At the r²SCAN+rVV10 level, the band of the bend of CH bonded to two C, Ir and Pt (mixed with the rock of CH2 bonded to C and Ir; the 5th highest in wavenumber of 5 such; 3 modes per cell) at the reacting site after the step Pt(MeCp)Me3 → C9H15Pt* + H* (Pt(MeCp)Me3 dissociates at a C-H bond of the ring's methyl) on Ir(111) with no preadsorbed species (1.0 nm² cell) (remark: such values missed their lab check in r2SCAN+rVV10; the product may have lower forms) shows a harmonic wavenumber of the band's lowest mode of 759 cm-1 and a harmonic wavenumber of the band's highest mode of 796 cm-1.
According to r²SCAN+rVV10, the band of the rock of CH3 bonded to C (mixed with the O-C stretch of CH2 bonded to C and O; C-C stretch of CH3 bonded to C; the 2nd highest in wavenumber of 3 such; 3 modes per cell) at the reacting site after the step O-H* + Si(OEt)4 → O-Si(OEt)3* + EtOH on amorphous InGaZnO4 with 6.9 OH per nm² (1.2 nm² cell) (remark: such values missed their lab check in r2SCAN+rVV10; one small patch, and a learned potential made the glass; the product may have lower forms) has a harmonic wavenumber of the band's lowest mode of 1115 cm-1 and a harmonic wavenumber of the band's highest mode of 1125 cm-1.
At the r²SCAN+rVV10 level, the band of the Hf-Cl stretch of Cl bonded to Hf (mixed with the antisymmetric Hf-O stretch of OH bonded to two Hf; 2 modes per cell) at the reacting site before the step O-HfCl3* + H2O → O-HfCl2(OH)* + HCl (earlier: HfCl4 binds at O-H and loses Cl as HCl) on amorphous HfO2 surface model (OH coverage = 6.7 nm⁻²) (1.2 nm² cell) (remark: such values missed their lab check in r2SCAN+rVV10; one small patch, and a learned potential made the glass; less sure, as it couples to atoms that were held) shows a harmonic wavenumber of the band's lowest mode of 367 cm-1 and a harmonic wavenumber of the band's highest mode of 374 cm-1.
According to r²SCAN+rVV10, the band of the rock of CH3 bonded to Si (mixed with the wag of SiH2 bonded to C and Si; 2 modes per cell) at the reacting site after the step SiH3CH3(g) → SiH2CH3* + H* (at the two atoms of one dimer (bare Si and bare Si)) on adsorbate-free Si0.5Ge0.5(001)-2×1 (2.5 nm² cell) (remark: the product may have lower forms) has a harmonic wavenumber of the band's lowest mode of 870 cm-1, a harmonic wavenumber of the band's highest mode of 889 cm-1, a harmonic wavenumber (as seen by a field normal to the surface) of 870 cm-1 and a harmonic wavenumber (as seen by a field parallel to the surface) of 875 cm-1.
According to r²SCAN+rVV10, the band of the rock of CH3 bonded to Si (the highest in wavenumber of 3 such; 3 modes per cell) at the reacting site before the step O-SiMe3* + InMe3 → O-InMe2* + SiMe4 (earlier: SiMe3(NMe2) binds at O-H and loses NMe2 as HNMe2) on (101) surface of α-cristobalite SiO2 with 4.9 Q³ silanols/nm² (1.6 nm² cell) (remark: such values missed their lab check in r2SCAN+rVV10) has a harmonic wavenumber of the band's lowest mode of 852 cm-1, a harmonic wavenumber of the band's highest mode of 876 cm-1, a harmonic wavenumber (as seen by a field normal to the surface) of 875 cm-1 and a harmonic wavenumber (as seen by a field parallel to the surface) of 855 cm-1.
At the r²SCAN+rVV10 level, the band of the twist of NH2 bonded to Hf and Si (mixed with the wag of NH2 bonded to Hf and Si; 2 modes per cell) at the reacting site before the step N-H* + N-HfCl3* → (N)2HfCl2* + HCl (earlier: HfCl4 binds at N-H and loses Cl as HCl) on β-Si3N4(0001) with 6.0 NH2 and 6.0 NH per nm² (1.5 nm² cell) (remark: such values missed their lab check in r2SCAN+rVV10) shows a harmonic wavenumber of the band's lowest mode of 963 cm-1 and a harmonic wavenumber of the band's highest mode of 978 cm-1.
According to r²SCAN+rVV10, the band of the antisymmetric La-F stretch of F bonded to three La (mixed with the antisymmetric La-F stretch of F bonded to four La; La-F stretch of F bonded to three La; 4 modes per cell) on fluorinated hexagonal La2O3(0001), with 15.0 F per nm² (1.2 nm² cell) (remark: such values missed their lab check in r2SCAN+rVV10; one of several forms of this termination; less sure, as it couples to atoms that were held) has a harmonic wavenumber of the band's lowest mode of 304 cm-1, a harmonic wavenumber of the band's highest mode of 341 cm-1, a harmonic wavenumber (as seen by a field normal to the surface) of 335 cm-1 and a harmonic wavenumber (as seen by a field parallel to the surface) of 319 cm-1.
According to r²SCAN+rVV10, the band of the Si-O stretch of OH bonded to Si (4 modes per cell) at the reacting site after the step O-H* + SiMe3(NMe2) → O-SiMe3* + HNMe2 on Si(111)–OH at 100% coverage of the Si atop sites (1.2 nm² cell) (remark: an idealized termination; the product may have lower forms) has a harmonic wavenumber of the band's lowest mode of 783 cm-1 and a harmonic wavenumber of the band's highest mode of 822 cm-1.
At the r²SCAN+rVV10 level, the band of the bend of OH bonded to two Al (the higher in wavenumber of 2 such; 2 modes per cell) at the reacting site after the step O-H* + HfBr4 → O-HfBr3* + HBr on OH-terminated α-Al2O3(0001) with 15.3 bridging OH nm⁻² (1.4 nm² cell) (remark: such values missed their lab check in r2SCAN+rVV10; the product may have lower forms) shows a harmonic wavenumber of the band's lowest mode of 936 cm-1 and a harmonic wavenumber of the band's highest mode of 943 cm-1.
According to r²SCAN+rVV10, the band of the bend of NH bonded to three Ta (mixed with the symmetric Ta-N stretch of NH bonded to three Ta; the 2nd highest in wavenumber of 3 such; 10 modes per cell) on θ-TaN(0001), with a full layer of NH in the places of the next N (0.9 nm² cell) (remark: such values missed their lab check in r2SCAN+rVV10; an idealized termination) has a harmonic wavenumber of the band's lowest mode of 717 cm-1 and a harmonic wavenumber of the band's highest mode of 729 cm-1.
At the r²SCAN+rVV10 level, the band of the bend of CH bonded to two C and Ru (mixed with the C-C stretch of CH bonded to two C and Ru; the 4th highest in wavenumber of 6 such; 2 modes per cell) at the reacting site after the step RuCp2 → Ru(C5H5)* + C5H5* on Mo(110) with no preadsorbed species (1.1 nm² cell) (remark: such values missed their lab check in r2SCAN+rVV10; the product may have lower forms) shows a harmonic wavenumber of the band's lowest mode of 1014 cm-1 and a harmonic wavenumber of the band's highest mode of 1024 cm-1.
At the r²SCAN+rVV10 level, the band of the symmetric Ti-O stretch of O bonded to three Ti (the lower in wavenumber of 2 such; 7 modes per cell) on O-capped TiN(111), 1 ML O at next-layer N sites, H on one O in three (0.9 nm² cell) (remark: such values missed their lab check in r2SCAN+rVV10; an idealized termination) shows a harmonic wavenumber of the band's lowest mode of 519 cm-1 and a harmonic wavenumber of the band's highest mode of 559 cm-1.
At the r²SCAN+rVV10 level, the band of the C-H stretch of CH bonded to three C (16 modes per cell) on diamond(100)-(2×1), with one H on each dimer atom (1.0 nm² cell) shows a harmonic wavenumber of the band's lowest mode of 3009 cm-1, a harmonic wavenumber of the band's highest mode of 3040 cm-1, a harmonic wavenumber (as seen by a field normal to the surface) of 3040 cm-1 and a harmonic wavenumber (as seen by a field parallel to the surface) of 3013 cm-1.